DFT results

formula, system, functional, remark, result
the reaction MoO(OH)Br2* + H* → MoOBr2* + H2O* on Si-terminated Mo3Si(110), -, optB88-vdW//rev-vdW-DF2, the same calculation in rev-vdW-DF2 missed its lab check, activation barrier from the separately adsorbed reactants 1.55 eV
"the aqueous conversion of [Pb(C4H4O6)(H2O)] (distorted seesaw, singlet, ligand bound by 1 alcohol OH and 2 carboxyl O, protonated at alcohol O and coordinated alcohol O) to [Pb(C4H4O6)(H2O)3] (square pyramidal, singlet, ligand bound by 2 carboxyl O, protonated at alcohol O ×2)", "balanced by liquid water; ligand, in any protonation state: L-tartrate", PBE0-D3(BJ)/SMD//B3LYP-D4 with no outer waters, not checked against measurements, standard Gibbs energy change at 25 °C 15.5 kJ/mol